Relaxed structures from a DFT study of an N vacancy near the interface of Al2SiO5 on GaN(0001)

They can include metastable forms and reference structures, such as a clean host or a free molecule. Learned potentials proposed many of the starting structures, and made any amorphous part.

A periodic cell (Al30Ga75H4N74O76Si15, charge -2, net moment 1 μB), relaxed in r2SCAN:
274
Lattice="11.4785 0 0 -0.4415 11.47 0 0.5053 -0.5656 23.5528" pbc="T T T"
N 3.622 0.924 0.041
N 8.136 5.545 0.012
N 10.32 7.854 0.041
N 1.034 10.141 0.035
N 0.508 1.672 0.056
N 2.745 3.974 0.097
N 9.421 10.893 0.059
Ga 8.482 0.728 0.508
Ga 5.413 1.517 0.518
Ga 6.775 6.849 0.54
Ga 7.601 3.748 0.557
Ga 4.557 4.554 0.618
Ga 1.456 5.296 0.646
Ga 9.918 6.011 0.601
Ga 3.704 7.524 0.593
Ga 5.881 9.847 0.568
Ga 2.856 10.553 0.622
Ga 2.284 2.201 0.706
Ga 10.721 3.005 0.661
Ga 0.624 8.332 0.655
Ga 8.976 9.098 0.701
Ga -0.293 11.387 0.722
N 6.883 6.86 2.438
N 8.488 0.693 2.48
N 5.415 1.477 2.494
N 7.614 3.752 2.511
N 9.887 6.042 2.547
N 5.868 9.893 2.523
N 2.325 2.199 2.623
N 10.71 2.979 2.598
N 4.554 4.568 2.586
N 1.459 5.292 2.584
N 3.696 7.522 2.577
N 0.611 8.329 2.581
N 9.009 9.125 2.61
N 2.797 10.603 2.576
N -0.308 11.385 2.634
Ga 6.723 0.2 3.18
Ga 3.668 0.92 3.217
Ga 8.918 2.476 3.181
Ga 5.836 3.275 3.21
Ga 2.795 4.013 3.22
Ga 11.175 4.767 3.225
Ga 8.101 5.54 3.151
Ga 10.312 7.821 3.224
Ga 7.213 8.621 3.171
Ga 4.114 9.302 3.226
Ga 1.033 10.11 3.249
Ga 9.38 10.912 3.229
Ga 0.556 1.707 3.264
Ga 5.177 6.35 3.304
Ga 1.936 7.052 3.252
N 6.683 0.201 5.14
N 8.888 2.464 5.135
N 8.071 5.522 5.106
N 7.18 8.641 5.119
N 3.626 0.889 5.173
N 0.517 1.681 5.205
N 5.749 3.338 5.166
N 2.675 3.94 5.161
N 11.114 4.746 5.165
N 1.805 7.041 5.181
N 10.261 7.833 5.169
N 4.067 9.208 5.184
N 0.988 10.111 5.194
N 9.363 10.899 5.172
Ga 6.584 6.788 5.5
Ga 11.568 -0.1 5.839
Ga 8.459 0.684 5.79
Ga 5.362 1.51 5.786
Ga 2.297 2.175 5.822
Ga 10.659 2.967 5.788
Ga 7.554 3.764 5.756
Ga 1.396 5.249 5.802
Ga 9.802 6.044 5.773
Ga 0.545 8.334 5.834
Ga 8.92 9.101 5.787
Ga 5.804 9.845 5.776
Ga 2.775 10.546 5.831
Ga 4.343 4.73 5.852
Ga 3.641 7.282 5.877
N 6.628 6.776 7.591
N 8.473 0.678 7.747
N 5.357 1.451 7.738
N 10.669 2.965 7.746
N 7.572 3.727 7.719
N 9.798 6.037 7.723
N 8.902 9.081 7.746
N 5.796 9.861 7.739
N 11.541 -0.113 7.811
N 2.273 2.184 7.8
N 4.461 4.476 7.815
N 1.399 5.262 7.763
N 3.595 7.564 7.83
N 0.537 8.347 7.796
N 2.724 10.603 7.801
Ga 6.69 0.182 8.336
Ga 7.989 5.548 8.252
Ga 7.109 8.539 8.295
Ga 3.616 0.91 8.415
Ga 0.493 1.681 8.402
Ga 8.903 2.47 8.367
Ga 5.795 3.233 8.367
Ga 2.709 3.984 8.418
Ga 11.113 4.751 8.359
Ga 4.91 6.268 8.404
Ga 1.849 7.045 8.421
Ga 10.243 7.819 8.367
Ga 4.043 9.319 8.437
Ga 9.318 10.852 8.426
Ga 0.969 10.123 8.484
N 8.035 5.548 10.207
N 6.684 0.213 10.272
N 8.918 2.482 10.339
N 5.793 3.247 10.327
N 11.133 4.744 10.322
N 10.28 7.807 10.317
N 7.113 8.546 10.258
N 3.611 0.903 10.399
N 0.47 1.678 10.38
N 2.701 3.988 10.394
N 4.914 6.248 10.38
N 1.863 7.039 10.361
N 4.046 9.292 10.403
N 9.279 10.844 10.419
N 0.956 10.157 10.519
Ga 7.571 3.794 10.837
Ga 9.791 6.03 10.837
Ga 5.378 1.453 10.939
Ga 2.257 2.186 10.9
Ga 6.688 6.772 10.881
Ga 5.827 9.864 10.875
Ga 8.41 0.706 10.96
Ga 10.666 2.994 10.98
Ga 4.473 4.492 11.034
Ga 1.399 5.285 10.973
Ga 0.554 8.311 10.966
Ga 8.866 9.002 10.994
Ga 11.456 -0.08 11.063
Ga 3.619 7.513 11.121
Ga 2.797 10.582 11.132
H 8.919 8.637 12.482
O 6.013 10.29 12.6
O 7.548 3.842 12.698
O 9.767 5.682 12.702
O 6.828 6.426 12.681
O 8.312 1.086 12.841
O 5.425 1.809 12.811
O 2.205 2.086 12.772
O 0.959 8.171 12.79
O 11.053 0.373 12.93
O 11.069 3.158 12.906
O 4.137 4.16 12.924
O 1.165 5.454 12.885
O 3.558 7.082 12.916
O 3.303 10.453 12.91
Al 7.081 2.273 13.4
Al 0.584 1.778 13.525
Al 11.114 4.838 13.486
Al 8.167 5.437 13.497
Al 3.842 2.25 13.611
Al 2.124 6.678 13.791
Al 9.472 0.198 13.897
O 8.116 10.104 14.042
Si 6.428 10.076 14.1
Si 0.538 8.832 14.206
Al 6.334 7.054 14.284
Si 4.256 4.778 14.446
Si 2.857 10.812 14.396
O 10.477 8.896 14.479
O 1.314 10.224 14.454
O 8.11 7.046 14.629
O 3.437 0.911 14.677
O 5.927 8.656 14.667
O 5.543 5.608 14.849
O 8.724 4.494 14.881
Al 8.818 8.643 14.857
O 6.434 -0.27 15.145
O 7.08 2.415 15.073
O 4.072 3.267 15.146
O 2.934 5.53 15.109
O 1.139 7.557 15.117
O 0.756 1.719 15.205
O 11.179 5.251 15.27
O 9.693 0.759 15.484
O 3.532 10.283 15.858
Si 9.745 4.763 16.023
O 8.645 9.238 16.439
Al 0.092 6.751 16.458
Al 1.042 0.792 16.57
Si 6.642 2.446 16.567
Al 5.597 -0.358 16.651
Al 3.586 2.41 16.747
O 5.275 1.53 16.837
O 10.096 3.358 16.818
O 1.788 3.511 16.931
O 0.747 10.552 16.886
Al 9.472 1.406 17.02
Al 2.788 5.058 16.965
O 9.689 6.113 16.962
O 6.586 3.901 17.21
O 2.66 0.973 17.314
O 1.465 6.181 17.437
Al 2.647 10.637 17.411
O 7.742 1.604 17.507
O 11.15 8.131 17.451
Al 0.241 3.231 17.646
O 3.893 6.613 17.687
O 6.722 6.783 17.716
O 3.993 3.887 17.766
Si 8.141 9.715 17.841
O 6.529 10.148 17.751
O 11.306 1.388 17.869
Si 0.381 9.415 18.002
Al 8.434 6.737 18.24
O 2.019 9.056 18.221
O 4.204 10.817 18.223
O 9.35 -0.266 18.252
Si 5.332 6.906 18.508
Al 2.421 7.323 18.468
Al 5.555 4.083 18.597
O 8.424 8.452 18.834
O 11.323 4.111 19.084
O 4.979 8.317 19.237
Al 5.444 10.074 19.219
O 11.227 10.207 19.221
Al 10.741 0.17 19.257
O 8.84 5.303 19.272
Al 7.551 1.74 19.374
O 9.185 2.535 19.354
O 5.396 5.595 19.536
O 6.213 2.826 19.629
Si 9.785 4.071 19.624
O 7.06 0.107 19.956
O 2.089 6.951 20.073
O 10.709 0.914 20.905
O 5.378 10.016 21.08
O 10.164 3.774 21.244
O 1.77 -0.374 21.288
O 7.712 1.998 21.316
O 1.455 2.571 21.299
O 2.364 4.731 21.317
O 9.424 7.351 21.261
O 6.396 7.511 21.311
O 8.068 9.908 21.295
O 4.64 2.615 21.409
O 0.252 5.995 21.439
O 0.288 8.635 21.435
O 2.969 9.052 21.352
Si 6.27 2.946 21.521
O 6.734 4.485 21.471
Al 5.716 5.887 21.503
Si 2.488 6.355 21.512
O 4.103 6.692 21.483
Si 6.767 10.83 21.471
Al 9.472 2.131 21.575
Al 0.493 4.231 21.588
Al 4.641 8.444 21.564
Al 7.966 8.187 21.651
Al 0.869 0.995 21.758
Al 3.087 3.209 21.81
Si 10.903 7.315 21.84
Si 1.559 9.593 21.818
H 8.63 4.956 22.546
H 4.078 0.354 22.573
H 9.932 10.262 22.593
N 7.199 -0.319 23.24
N 9.499 1.937 23.444
N 6.346 2.71 23.41
N 2.361 6.524 23.367
N 11.733 4.165 23.508
N 5.527 5.731 23.497
N 7.786 8.089 23.54
N 4.661 8.73 23.507

A periodic cell (Al30Ga75H4N74O76Si15, charge -2, net moment 1 μB), relaxed in r2SCAN:
274
Lattice="11.4785 0 0 -0.4415 11.47 0 0.5053 -0.5656 23.5528" pbc="T T T"
N 3.571 0.958 0.022
N 0.977 10.153 0.021
N 0.46 1.679 0.068
N 2.689 3.995 0.093
N 8.04 5.572 0.1
N 10.252 7.857 0.054
N 7.207 8.601 0.059
N 9.362 10.874 0.084
Ga 8.442 0.732 0.514
Ga 5.371 1.518 0.505
Ga 3.594 7.577 0.492
Ga 7.558 3.746 0.575
Ga 4.497 4.565 0.63
Ga 1.401 5.317 0.639
Ga 9.849 6.017 0.626
Ga 0.558 8.35 0.647
Ga 5.827 9.845 0.571
Ga 2.799 10.586 0.584
Ga 2.236 2.226 0.712
Ga 10.676 3.017 0.666
Ga 6.641 6.83 0.686
Ga 8.904 9.083 0.746
Ga -0.348 11.392 0.728
N 3.5 7.662 2.411
N 8.46 0.69 2.486
N 5.39 1.467 2.476
N 7.596 3.742 2.525
N 5.829 9.886 2.525
N 2.726 10.668 2.535
N 2.292 2.236 2.632
N 10.684 2.99 2.601
N 4.518 4.575 2.599
N 1.416 5.309 2.579
N 9.803 6.044 2.574
N 6.642 6.797 2.639
N 0.508 8.361 2.572
N -0.366 11.395 2.64
N 8.902 9.094 2.658
Ga 6.703 0.189 3.179
Ga 3.638 0.955 3.206
Ga 8.907 2.466 3.191
Ga 5.825 3.256 3.187
Ga 2.776 4.044 3.246
Ga 11.137 4.777 3.23
Ga 8.016 5.531 3.212
Ga 1.838 7.093 3.21
Ga 10.243 7.82 3.247
Ga 4.043 9.38 3.153
Ga 0.987 10.13 3.235
Ga 9.332 10.89 3.243
Ga 0.532 1.717 3.267
Ga 4.779 6.442 3.33
Ga 7.108 8.566 3.26
N 6.741 0.13 5.138
N 8.969 2.42 5.143
N 5.899 3.149 5.124
N 8.13 5.464 5.149
N 4.059 9.396 5.113
N 3.642 0.937 5.16
N 0.583 1.699 5.209
N 2.882 4.052 5.198
N 11.197 4.742 5.172
N 1.828 7.075 5.152
N 10.265 7.817 5.189
N 7.102 8.455 5.206
N 0.986 10.123 5.179
N 9.364 10.844 5.185
Ga 3.725 7.491 5.526
Ga 11.578 -0.094 5.831
Ga 8.495 0.654 5.801
Ga 5.414 1.415 5.781
Ga 2.372 2.256 5.818
Ga 10.722 2.966 5.796
Ga 7.643 3.693 5.772
Ga 4.771 4.622 5.838
Ga 1.496 5.275 5.792
Ga 9.858 6.016 5.787
Ga 6.602 6.537 5.843
Ga 0.555 8.345 5.827
Ga 8.882 9.037 5.807
Ga 5.83 9.805 5.785
Ga 2.753 10.622 5.816
N 3.702 7.51 7.616
N 5.406 1.431 7.737
N 7.632 3.704 7.74
N 1.466 5.255 7.748
N 9.864 6.017 7.737
N 5.851 9.84 7.747
N 11.584 -0.113 7.804
N 8.517 0.661 7.758
N 2.329 2.183 7.794
N 10.723 2.96 7.753
N 4.53 4.465 7.805
N 6.753 6.774 7.808
N 0.593 8.341 7.786
N 8.953 9.07 7.766
N 2.766 10.592 7.786
Ga 6.734 0.163 8.345
Ga 8.089 5.504 8.333
Ga 1.95 7.043 8.336
Ga 3.664 0.897 8.411
Ga 0.55 1.676 8.394
Ga 8.963 2.447 8.38
Ga 5.854 3.211 8.383
Ga 2.78 3.981 8.397
Ga 11.187 4.744 8.36
Ga 4.972 6.255 8.4
Ga 10.301 7.803 8.37
Ga 7.18 8.555 8.373
Ga 4.089 9.271 8.368
Ga 9.37 10.841 8.43
Ga 1.011 10.12 8.469
N 6.732 0.202 10.277
N 5.847 3.234 10.338
N 11.194 4.737 10.323
N 8.105 5.521 10.267
N 1.936 7.039 10.301
N 10.334 7.793 10.316
N 7.171 8.552 10.325
N 3.661 0.892 10.392
N 0.525 1.669 10.372
N 8.975 2.465 10.35
N 2.76 3.981 10.38
N 4.958 6.242 10.377
N 4.089 9.268 10.352
N 9.331 10.832 10.426
N 1.001 10.15 10.498
Ga 5.424 1.439 10.946
Ga 2.309 2.182 10.888
Ga 7.627 3.768 10.864
Ga 1.464 5.288 10.945
Ga 9.859 6.021 10.863
Ga 6.739 6.758 10.886
Ga 0.617 8.299 10.929
Ga 5.86 9.858 10.883
Ga 8.459 0.691 10.965
Ga 10.725 2.987 10.977
Ga 4.523 4.485 11.034
Ga 8.935 8.993 11.023
Ga 11.509 -0.087 11.057
Ga 3.668 7.505 11.112
Ga 2.842 10.563 11.098
H 9.038 8.609 12.503
O 5.995 10.315 12.606
O 7.591 3.821 12.718
O 9.812 5.67 12.723
O 6.85 6.397 12.689
O 8.349 1.077 12.844
O 5.463 1.801 12.815
O 2.245 2.086 12.76
O 0.983 8.159 12.761
O 11.095 0.366 12.925
O 11.113 3.151 12.902
O 4.178 4.154 12.926
O 1.21 5.45 12.863
O 3.591 7.083 12.907
O 3.314 10.419 12.882
Al 7.116 2.255 13.413
Al 0.627 1.771 13.516
Al 11.168 4.828 13.483
Al 8.201 5.423 13.504
Al 3.876 2.24 13.604
Al 2.159 6.669 13.779
Al 9.512 0.19 13.89
O 8.143 10.099 14.002
Si 6.455 10.076 14.09
Si 0.564 8.817 14.179
Al 6.362 7.041 14.285
Si 4.28 4.767 14.45
O 1.341 10.204 14.439
Si 2.882 10.791 14.369
O 10.507 8.886 14.478
O 3.472 0.888 14.648
O 8.139 7.041 14.626
O 5.962 8.65 14.648
Al 8.842 8.64 14.832
O 8.723 4.491 14.906
O 5.557 5.606 14.864
O 6.477 -0.276 15.148
O 7.11 2.405 15.085
O 4.086 3.253 15.144
O 2.949 5.514 15.102
O 1.163 7.542 15.09
O 0.793 1.727 15.194
O 11.192 5.245 15.264
O 9.722 0.758 15.477
O 3.558 10.274 15.84
Si 9.761 4.761 16.03
Al 0.096 6.759 16.43
O 8.64 9.264 16.401
Al 5.616 -0.364 16.637
Al 1.063 0.833 16.58
Si 6.668 2.449 16.577
Al 3.628 2.407 16.748
O 5.302 1.528 16.835
O 10.105 3.368 16.847
O 0.762 10.585 16.871
Al 9.484 1.382 17.02
O 1.766 3.52 16.966
Al 2.777 5.053 16.959
O 9.707 6.118 16.962
O 6.596 3.903 17.219
O 2.69 0.985 17.305
O 1.46 6.186 17.416
O 11.16 8.157 17.399
Al 2.661 10.643 17.385
O 7.762 1.611 17.526
Al 11.71 3.25 17.701
O 4 3.894 17.75
O 3.886 6.62 17.68
O 6.713 6.792 17.721
O 6.54 10.147 17.744
Si 8.154 9.718 17.816
O 11.315 1.4 17.888
Si 0.39 9.433 17.968
O 9.369 -0.265 18.229
Al 8.432 6.743 18.227
O 2.026 9.066 18.187
O 4.216 10.82 18.204
Al 2.408 7.333 18.443
Si 5.32 6.91 18.508
Al 5.553 4.093 18.598
O 8.451 8.457 18.799
O 11.304 4.116 19.148
O 4.964 8.323 19.239
Al 5.451 10.077 19.203
O 11.235 10.205 19.2
Al 10.745 0.165 19.262
O 8.816 5.313 19.265
Al 7.532 1.747 19.393
O 9.16 2.549 19.406
O 5.374 5.602 19.537
O 6.184 2.825 19.631
Si 9.751 4.089 19.655
O 7.106 0.094 19.961
O 2.032 6.966 20.038
O 10.667 0.915 20.909
O 5.336 10.044 21.052
O 1.71 -0.362 21.283
O 7.66 2.012 21.336
O 1.406 2.579 21.312
O 10.105 3.806 21.281
O 2.309 4.738 21.293
O 9.356 7.315 21.287
O 6.331 7.516 21.328
O 2.902 9.065 21.322
O 8.019 9.847 21.34
O 4.598 2.642 21.409
O 0.223 6.019 21.441
O 0.211 8.647 21.44
Si 6.228 2.96 21.536
O 6.688 4.502 21.484
Al 5.653 5.895 21.52
Si 2.404 6.367 21.482
O 4.034 6.704 21.469
Al 4.585 8.467 21.519
Si 6.744 10.81 21.477
Al 9.424 2.146 21.571
Al 0.441 4.244 21.585
Al 7.903 8.137 21.724
Al 0.819 1.005 21.773
Al 3.039 3.227 21.806
Si 1.494 9.601 21.804
Si 10.841 7.318 21.854
H 4.027 0.407 22.555
H 8.486 5.032 22.634
H 9.873 10.224 22.618
N 7.163 -0.319 23.239
N 2.274 6.544 23.324
N 9.455 1.943 23.446
N 6.297 2.724 23.424
N 11.673 4.183 23.514
N 5.443 5.746 23.508
N 4.614 8.781 23.452

A periodic cell (Al30Ga75H4N74O76Si15, charge -1), relaxed in r2SCAN:
274
Lattice="11.4785 0 0 -0.4415 11.47 0 0.5053 -0.5656 23.5528" pbc="T T T"
N 8.135 5.549 0.021
N 10.32 7.859 0.05
N 1.033 10.146 0.043
N 3.62 0.928 0.052
N 0.507 1.676 0.063
N 2.747 3.978 0.108
N 9.42 10.897 0.067
Ga 8.483 0.736 0.504
Ga 5.411 1.521 0.523
Ga 6.772 6.853 0.543
Ga 7.601 3.75 0.554
Ga 4.557 4.562 0.629
Ga 1.457 5.301 0.65
Ga 9.918 6.016 0.603
Ga 3.7 7.529 0.588
Ga 5.879 9.848 0.568
Ga 2.854 10.556 0.623
Ga 2.282 2.205 0.71
Ga 10.717 3.008 0.659
Ga 0.624 8.337 0.659
Ga 8.976 9.101 0.703
Ga -0.294 11.391 0.725
N 6.88 6.862 2.446
N 8.486 0.696 2.482
N 5.413 1.481 2.503
N 7.613 3.753 2.513
N 5.866 9.896 2.527
N 2.325 2.203 2.629
N 10.707 2.981 2.6
N 4.555 4.581 2.605
N 1.458 5.293 2.589
N 9.886 6.045 2.551
N 3.692 7.528 2.58
N 0.609 8.333 2.586
N 9.006 9.129 2.614
N 2.796 10.606 2.581
N -0.31 11.389 2.638
Ga 8.102 5.541 3.148
Ga 6.722 0.203 3.18
Ga 3.665 0.922 3.219
Ga 8.917 2.478 3.18
Ga 5.836 3.28 3.21
Ga 2.793 4.017 3.224
Ga 11.174 4.768 3.223
Ga 10.31 7.824 3.224
Ga 7.212 8.625 3.17
Ga 4.112 9.306 3.224
Ga 1.031 10.113 3.249
Ga 9.379 10.916 3.227
Ga 0.554 1.71 3.263
Ga 5.172 6.368 3.302
Ga 1.931 7.055 3.25
N 6.681 0.202 5.14
N 8.885 2.464 5.134
N 8.072 5.519 5.103
N 7.181 8.646 5.119
N 3.624 0.887 5.175
N 0.513 1.681 5.205
N 5.747 3.34 5.168
N 2.671 3.935 5.164
N 11.112 4.744 5.165
N 1.797 7.039 5.18
N 10.258 7.834 5.169
N 4.065 9.204 5.184
N 0.986 10.113 5.195
N 9.361 10.902 5.171
Ga 6.597 6.789 5.495
Ga 11.566 -0.1 5.836
Ga 8.457 0.685 5.789
Ga 5.36 1.511 5.785
Ga 2.293 2.171 5.822
Ga 10.656 2.967 5.786
Ga 7.552 3.764 5.755
Ga 1.393 5.246 5.8
Ga 9.802 6.043 5.769
Ga 0.541 8.335 5.832
Ga 8.92 9.103 5.785
Ga 5.803 9.845 5.774
Ga 2.773 10.544 5.83
Ga 4.336 4.722 5.858
Ga 3.629 7.274 5.864
N 6.626 6.775 7.584
N 8.471 0.678 7.744
N 5.356 1.45 7.735
N 10.667 2.963 7.742
N 7.57 3.724 7.716
N 9.796 6.035 7.717
N 8.901 9.081 7.742
N 5.795 9.861 7.734
N 11.54 -0.113 7.806
N 2.272 2.182 7.798
N 4.459 4.473 7.815
N 1.398 5.259 7.759
N 3.599 7.559 7.814
N 0.538 8.347 7.792
N 2.724 10.602 7.797
Ga 7.988 5.547 8.248
Ga 6.689 0.181 8.333
Ga 7.108 8.538 8.291
Ga 3.616 0.908 8.412
Ga 0.49 1.681 8.398
Ga 8.903 2.469 8.366
Ga 5.794 3.232 8.368
Ga 2.707 3.983 8.419
Ga 11.111 4.75 8.356
Ga 4.91 6.264 8.402
Ga 1.85 7.042 8.413
Ga 10.242 7.817 8.361
Ga 4.043 9.314 8.429
Ga 9.316 10.852 8.421
Ga 0.968 10.123 8.479
N 8.033 5.546 10.199
N 6.683 0.211 10.265
N 8.917 2.481 10.335
N 5.792 3.245 10.325
N 11.131 4.743 10.315
N 1.86 7.039 10.35
N 10.277 7.806 10.307
N 7.111 8.544 10.251
N 3.611 0.902 10.392
N 0.47 1.678 10.37
N 2.699 3.988 10.39
N 4.913 6.247 10.374
N 4.043 9.29 10.393
N 9.278 10.844 10.408
N 0.953 10.158 10.507
Ga 7.57 3.793 10.838
Ga 9.79 6.029 10.834
Ga 5.378 1.45 10.94
Ga 2.257 2.186 10.896
Ga 6.688 6.77 10.88
Ga 5.825 9.862 10.873
Ga 8.408 0.703 10.956
Ga 10.666 2.994 10.977
Ga 4.472 4.491 11.035
Ga 1.396 5.286 10.972
Ga 0.551 8.31 10.958
Ga 8.864 9.001 10.986
Ga 11.455 -0.079 11.052
Ga 3.615 7.511 11.116
Ga 2.795 10.579 11.125
H 8.929 8.644 12.473
O 6.014 10.293 12.593
O 7.551 3.835 12.695
O 9.766 5.676 12.693
O 6.828 6.419 12.674
O 8.317 1.079 12.832
O 5.43 1.804 12.807
O 2.207 2.077 12.764
O 0.948 8.174 12.774
O 11.058 0.366 12.914
O 11.072 3.152 12.894
O 4.137 4.154 12.919
O 1.16 5.449 12.879
O 3.551 7.076 12.904
O 3.298 10.446 12.898
Al 7.086 2.265 13.402
Al 0.586 1.772 13.521
Al 11.109 4.832 13.487
Al 8.168 5.432 13.497
Al 3.843 2.24 13.609
Al 2.128 6.662 13.793
Al 9.476 0.183 13.887
O 8.117 10.093 14.034
Si 6.429 10.07 14.094
Si 0.536 8.825 14.196
Al 6.334 7.047 14.279
Si 4.26 4.766 14.444
O 1.315 10.214 14.447
Si 2.857 10.801 14.389
O 10.475 8.89 14.475
O 8.11 7.038 14.623
O 3.439 0.9 14.666
O 5.923 8.649 14.652
O 5.548 5.597 14.84
O 8.742 4.484 14.871
Al 8.818 8.634 14.858
O 6.439 -0.275 15.14
O 7.095 2.409 15.075
O 4.076 3.256 15.142
O 2.938 5.52 15.106
O 1.139 7.548 15.102
O 0.758 1.718 15.199
O 11.183 5.246 15.269
O 9.7 0.751 15.469
O 3.536 10.276 15.851
Si 9.749 4.758 16.026
O 8.637 9.227 16.439
Al 0.093 6.751 16.452
Al 5.603 -0.364 16.647
Al 1.054 0.805 16.571
Si 6.659 2.447 16.571
O 5.292 1.528 16.838
Al 3.605 2.409 16.752
O 10.096 3.358 16.831
O 1.784 3.512 16.944
O 0.753 10.562 16.884
Al 9.483 1.386 17.009
Al 2.786 5.055 16.968
O 9.689 6.111 16.96
O 6.596 3.902 17.212
O 2.674 0.976 17.31
O 1.467 6.184 17.433
O 11.152 8.139 17.435
Al 2.651 10.636 17.405
O 7.763 1.615 17.518
Al 0.238 3.236 17.663
O 3.896 6.617 17.691
O 6.721 6.787 17.721
O 4.002 3.891 17.76
Si 8.142 9.712 17.841
O 6.532 10.15 17.753
O 11.307 1.39 17.872
Si 0.385 9.419 17.993
O 9.36 -0.269 18.243
Al 8.434 6.741 18.238
O 2.021 9.056 18.214
O 4.208 10.815 18.218
Si 5.332 6.91 18.514
Al 2.421 7.325 18.465
Al 5.561 4.089 18.597
O 8.427 8.455 18.84
O 11.322 4.113 19.104
Al 5.446 10.078 19.22
O 11.236 10.204 19.221
Al 10.748 0.164 19.258
O 8.838 5.312 19.279
O 4.981 8.32 19.253
Al 7.545 1.742 19.381
O 9.177 2.544 19.418
O 5.397 5.597 19.543
O 6.209 2.829 19.635
Si 9.783 4.087 19.645
O 7.071 0.103 19.958
O 2.094 6.955 20.072
O 10.71 0.914 20.907
O 5.377 10.025 21.087
O 1.772 -0.367 21.298
O 7.691 1.984 21.339
O 1.454 2.576 21.312
O 10.165 3.798 21.266
O 2.367 4.733 21.327
O 9.426 7.346 21.272
O 6.395 7.512 21.322
O 8.07 9.911 21.311
O 4.637 2.601 21.423
O 0.284 8.645 21.444
O 2.967 9.054 21.361
Si 6.263 2.942 21.53
O 6.726 4.482 21.484
Al 5.712 5.888 21.502
O 0.275 6.009 21.456
Si 2.48 6.359 21.514
O 4.099 6.695 21.495
Si 6.769 10.834 21.477
Al 9.463 2.143 21.551
Al 0.495 4.236 21.595
Al 4.641 8.447 21.559
Al 7.967 8.188 21.654
Al 0.865 0.999 21.762
Al 3.088 3.211 21.818
Si 10.906 7.322 21.847
Si 1.559 9.599 21.823
H 4.077 0.358 22.584
H 8.631 4.962 22.554
H 9.93 10.265 22.6
N 7.198 -0.318 23.252
N 9.497 1.942 23.436
N 6.341 2.714 23.428
N 2.361 6.528 23.378
N 11.734 4.17 23.518
N 5.526 5.735 23.508
N 7.785 8.092 23.547
N 4.66 8.737 23.511
